Computed values

| Crystal | Symmetry | System | Method | Remark | Result | observed |
|---|---|---|---|---|---|---|
| Ag3NbSe2Te2 | Cmm2 | neutral native Nb interstitial, periodic cell with 32 atoms | DFT-r2SCAN | - | total spin moment m_s of the cell 1 μ_B; largest on-site spin moment 0.572 μ_B | - |
| ordered In0.5Al0.5N | Cm | Al-site B (site 2 of 3), 1 out of 8 | GW (G0W0 from HSE06) | - | calculated widest DOS gap near the Fermi level E_F 2.726 eV; calculated energy of the lowest unoccupied state relative to the highest occupied state 2.726 eV | In0.5Al0.5N (alloy, wurtzite, P63mc): optical gap = 2.56 eV (film, sputtered on sapphire, degenerate n-type 10^20-10^21 cm-3, Burstein-Moss shifted) |
| Ba2YPd3Sb4 | C222 | Pb substituting for Sb (site 2 of 3), 1 in 12 | DFT-r2SCAN | - | energy of substitution 0.5 eV | - |
| Al7CoIr8 | Cmmm | middle dopant pair | r²SCAN+rVV10 | - | density of states within about 0.4 eV of the Fermi energy 0.150 states/eV per atom; spin polarization P close to the Fermi level 3.08 %; total spin moment m_s of the cell 5.104 μ_B; largest on-site spin moment 2.068 μ_B | - |
| ScIn4N5 | I4/m | - | MACE-MPA-0 (machine-learned potential) | - | bulk modulus B_0 173 GPa | - |
| La2PdCu3Ge4 | P-4m2 | neutral Cu vacancy (5-fold site), 30-atom cell | SOGGA | - | density of states within about 0.4 eV of the Fermi energy 0.467 states/eV per atom | - |
| Rh2RuZr3 | P-3m1 | Zr-site Hf (next to 5 Rh and 3 Ru), 1 out of 18 | DFT-r2SCAN | - | energy of substitution -0.2 eV | - |
| In2Al6P5As3 | P3m1 | neutral P vacancy (site 1 of 5), 48-atom cell | r²SCAN+rVV10 | - | largest on-site spin moment 0.108 μ_B | - |
| La4Pt | I4/m | neutral La vacancy, periodic cell with 25 atoms | DFT-PBEsol | - | density of states within about 0.4 eV of the Fermi energy 1.273 states/eV per atom | - |
| L12 Ir3V | - | (311) surface, 4.6 Å thick | DFT-PBEsol | doubtful: this method may have relaxed the cell to another structure than the given one | WF 5.0 eV | - |
| SrMgPd2Ga | I-4m2 | (100) surface, 4.2 Å film | DFT-HSE06 | doubtful | density of states within about 0.2 eV of the Fermi energy 0.394 states/eV per atom | - |
| C4SiTa2Ti | P3m1 | Ta-site Bi (site 1 of 2), 1 out of 8 | AM05 | - | density of states within about 0.4 eV of the Fermi energy 0.368 states/eV per atom | - |